orthorhombic W3Ru3Pt2 (No. 47), neutral Ru_{W} (next to 4 Pt, 4 Ru and 4 W), 32 atoms/cell / HSE06 / density of electronic states g(E) within roughly 0.4 eV on either side of the Fermi level 0.412 states/eV per atom
Ir3Cu4Al3 (P2/m), (100) surface, 22.5 Å film / SOGGA (remark: doubtful: the cells may differ in a second way, such as a distortion that only some of them made, so their differences needn't come from the stated change) / density of electronic states g(E) within roughly 0.2 eV on either side of the Fermi level 0.457 states/eV per atom
Cs2AlGaH4 (Pm) / RS-DDH / calculated energy band gap 1.71 eV
kappa-Co3AlC (No. 221) / HSE06 / density of electronic states g(E) within roughly 0.4 eV on either side of the Fermi level 0.308 states/eV per atom